Calculated properties

When NdCrOS2 (space group C2/m) (at 600 K) is calculated with r2SCAN meta-GGA, the κL,a is 3.5 W/m-K, the κph ∥ b is 5.7 W/m-K and the κph ∥ c is 3.0 W/m-K.